First-principles data

Within vdW-DF, GaHgTe2 (space group P-6m2) is found to have a theoretical band gap of 0.00 eV.
Within HSE, Ga3AlSc2N6 (space group P2/m) is found to have a theoretical band gap of 1.80 eV.
In experiments on Nb2Al (phase not stated), the band gap is 0 eV (metallic, no gap). Nb2Al (space group P6_3/mmc) was studied in GGA-PBEsol, where its theoretical band gap equals 0.00 eV.
Zn2Pb3Mg3S8 (space group C2/m) was studied in HSE06@PBE, where its theoretical band gap equals 1.51 eV.